Simulation summary

Ni2PtRh [P4mm, #99], (110) facet, 3.8 Å thick film; GGA-PBEsol; vacuum work function 5.39 eV
MoSi2 [Pnma], (001) surface, 8.4 Å film; r2SCAN+SOC; vacuum work function 3.73 eV; vs measured: MoSi2 (I4/mmm): work function 4.73 eV
Ag2ScY3 [P4/mmm, #123], (101) facet, 10.2 Å thick film; r2SCAN+D3(BJ)-ATM; vacuum work function 3.44 eV
In4ZnCa [Cmcm, #63], (110) facet, 4.3 Å thick film; LDA; vacuum work function 3.82 eV
CaPtPdIn [F-43m], (110) surface, 9.4 Å film; GGA-PBEsol (remark: doubtful); vacuum work function 3.20 eV
Co2AgAl [P3m1], (11-20) surface, 5.4 Å film; r²SCAN; vacuum work function 4.19 eV
AgScAs2, (101) surface slab, ≈11-Å-thick layer with the outermost Ag substituted by Cd, indices in the ordered crystal's lattice basis; GGA-PBEsol; vacuum work function 3.33 eV
GaTi3 [Pm-3m, #221], (111) facet, 9.2 Å thick film; HSE; vacuum work function 4.28 eV
Al2Ti2Hf [P4/mbm, #127], (100) facet, 3.7 Å thick film; r2SCAN+SOC; vacuum work function 4.10 eV
Co2PtNi2Al5, (101) film, about 8 Å thick (on the ordered crystal's own axes), with Si for the outermost Al; HSEsol (remark: doubtful); vacuum work function 4.49 eV
PtRh3 [I4/mmm, #139], (100) facet, 9.5 Å thick film; HSE; vacuum work function 5.34 eV
FeNb2S6, neutral Fe-on-Nb antisite in a sheet, 27-atom cell; HSE (remark: doubtful: this k-mesh is coarse for a metal); vacuum work function 5.81 eV